Calculated properties

Calculations on Nb3Co (No. 123) (lattice parameters set to Nb3Ru values) with r2SCAN+rVV10 yield a DOS near E_F (about ±0.2 eV) of 0.742 states/eV per atom, an average v_F of 4.844 10⁵ m/s, an electron spin polarization in an energy window around E_F of 23.07 % and a maximum atom-resolved spin moment of 1.623 μB.